With r²SCAN on HSE06 geometries, we obtain for the W interstitial in wurtzite gallium nitride (P63mc) (charge +2, spin 1, about Cs symmetry, nucleus: Ga with 4 N at 1.90 to 2.00 Å, 2.84 Å from the atom with the most spin, mean of 2 alike) a ⁶⁹Ga quadrupole coupling constant of -23.0 MHz and a Voronoi spin population of the atom of 0.015 electrons. Calculations on Al on Ga's site next to Mg on Ga's site in beta-Ga2O3 (C2/m) (charge 0, spin 1/2, on the Ga site with 6 O at a mean 2.00 Å and the Ga site with 6 O at a mean 2.00 Å, about C1 symmetry, nucleus: Ga with 4 O at 1.81 to 1.93 Å, 1.93 Å from the atom with the most spin) with DD-PBE0 on HSE06 geometries yield a ⁶⁹Ga quadrupole coupling constant of 35.6 MHz and a Voronoi spin population of the atom of -0.006 electrons.